compound & theory & C-H bond length in the transition state (breaking bond) [Å] & ν_imag of the transition state (magnitude, slab frozen) [cm⁻¹] & net Bader charge on the adsorbate in the activated complex [e] & ZPE correction to Ea,fwd [eV] \\
\hline
surface reaction cyclo[CH(O)CHCHCHCHCH](ads) → cyclo[CCHCH(O)CHCHCH](ads) + H(ads) on Ru(10-15) & rev-vdW-DF2 & 1.53 & 809 & -1.12 & -0.20 \\